DFT results

AlB2-type MnB$_{2}$, (10$\bar{1}$1)-oriented surface, terminated by B over Mn | DFT-r2SCAN | surface relaxation Δz of the outer B atoms (relative to the slab center, outward positive) -0.08 Å
AgGa$_{0.733}$In$_{0.267}$O$_{2}$ [R$\bar{3}$m], chemically disordered alloy | DFT-r2SCAN | cell volume per atom 12.7 Å³ per atom